When Ge substituting for Bi in rhombohedral BiFeO3 (space group R3c) (1 in 6) is calculated with AM05 (remark: doubtful: it includes the strain energy of another functional's geometry), the substitution energy E_sub is 0.69 eV.

We ran DFT-PBEsol on the O(N) defect (site 10 of 16) in Si₅Ge₇N₁₆ (space group P1) (1 out of 16) (remark: doubtful: it includes the strain energy of another functional's geometry) and found that its substitution energy E_sub is -0.09 eV.